Computed values

Q: What does DFT-r2SCAN give for S segregated at the Σ5 (210)[001] symmetric tilt grain boundary in fcc Ag (substituting for Ag on the boundary plane, one solute atom per 0.75 nm²) (remark: this method missed its lab check)?
A: The segregation energy ΔE_seg from a bulk Ag substitutional site (negative if bound) is -0.57 eV.